PET-MAD-S 1.6 (machine-learned potential) run on orthorhombic Hf2NbTa2C5 [Imm2] finished: Hill-averaged shear modulus GH = 158.3 GPa, polycrystalline Young's modulus (Hill) = 390.9 GPa, maximum zone-centre vibrational frequency of the computational cell = 620.7 cm⁻¹, νH = 0.234, polycrystalline longitudinal elastic wave velocity vl = 6.051 km/s, transverse elastic wave velocity in the polycrystal = 3.564 km/s
LDA run on rock salt LuN (remark: doubtful) finished: Hill-averaged shear modulus GH = 162.3 GPa, polycrystalline Young's modulus (Hill) = 386.7 GPa, C11 = 448.4 GPa, C12 = 88.65 GPa, C44 = 151.6 GPa, νH = 0.191
SevenNet-0 (machine-learned potential) run on NbTa3O8 [P2/m] finished: Hill-averaged shear modulus GH = 69.28 GPa, polycrystalline Young's modulus (Hill) = 187.4 GPa, maximum zone-centre vibrational frequency of the computational cell = 597.8 cm⁻¹
PET-OMat-S (machine-learned potential) run on monoclinic ordered Y3Sc0.5Ga0.5N4 [C2/m] finished: Hill-averaged shear modulus GH = 93.27 GPa, polycrystalline Young's modulus (Hill) = 233.6 GPa, νH = 0.252
SevenNet-0 (machine-learned potential) run on orthorhombic Ta3WMo2 [Amm2] finished: Hill-averaged shear modulus GH = 34.67 GPa, polycrystalline Young's modulus (Hill) = 99.04 GPa, maximum zone-centre vibrational frequency of the computational cell = 176.1 cm⁻¹, energy relative to the composition-weighted average of W2Mo and Ta2Mo in their Fmmm forms = -76.89 meV/atom, νH = 0.428, polycrystalline longitudinal elastic wave velocity vl = 4.304 km/s
PET-OMAD-S (machine-learned potential) run on cubic ordered Si0.125Ge0.875 [P-43m] finished: Hill-averaged shear modulus GH = 40.81 GPa, polycrystalline Young's modulus (Hill) = 101.8 GPa, ΔE_mix vs. Fd-3m Si and Fd-3m Ge = 5.315 meV/atom, νH = 0.247, empirically estimated Vickers hardness = 6.162 GPa, polycrystalline longitudinal elastic wave velocity vl = 4.942 km/s
PET-OMat-S (machine-learned potential) run on cubic Mn2IrGe [F-43m] finished: Hill-averaged shear modulus GH = 86.40 GPa, polycrystalline Young's modulus (Hill) = 228.6 GPa, C11 = 297.1 GPa, C12 = 174.5 GPa, C44 = 108.7 GPa, νH = 0.323
LDA run on orthorhombic ordered AlP0.5As0.5 [Pmn21] finished: Hill-averaged shear modulus GH = 46.00 GPa, polycrystalline Young's modulus (Hill) = 116.1 GPa, νH = 0.262, empirically estimated Vickers hardness = 6.946 GPa, polycrystalline longitudinal elastic wave velocity vl = 6.739 km/s, transverse elastic wave velocity in the polycrystal = 3.827 km/s
PBE run on ScInGa2O6 [R3] finished: Hill-averaged shear modulus GH = 69.04 GPa, polycrystalline Young's modulus (Hill) = 181.4 GPa, C11 = 296.4 GPa, C12 = 147.1 GPa, C13 = 94.18 GPa, C33 = 227.4 GPa
PBEsol run on rhombohedral GaAlO3 [R32] finished: Hill-averaged shear modulus GH = 119.6 GPa, polycrystalline Young's modulus (Hill) = 306.1 GPa, C11 = 421.3 GPa, C12 = 170.5 GPa, C13 = 126.6 GPa, C33 = 399.2 GPa
MACE-MPA-0 (machine-learned potential) run on orthorhombic ordered Mg0.25Zn0.5Hg0.25Se [Pmm2] finished: Hill-averaged shear modulus GH = 18.63 GPa, polycrystalline Young's modulus (Hill) = 49.53 GPa, maximum zone-centre vibrational frequency of the computational cell = 279.8 cm⁻¹, νH = 0.330, polycrystalline longitudinal elastic wave velocity vl = 3.714 km/s, transverse elastic wave velocity in the polycrystal = 1.873 km/s
EAM (force field) run on CoCuAl2 [Cmmm] finished: Hill-averaged shear modulus GH = 14.95 GPa, polycrystalline Young's modulus (Hill) = 42.34 GPa, νH = 0.416, polycrystalline longitudinal elastic wave velocity vl = 4.824 km/s, transverse elastic wave velocity in the polycrystal = 1.833 km/s, Debye characteristic temperature from elastic data = 243.4 K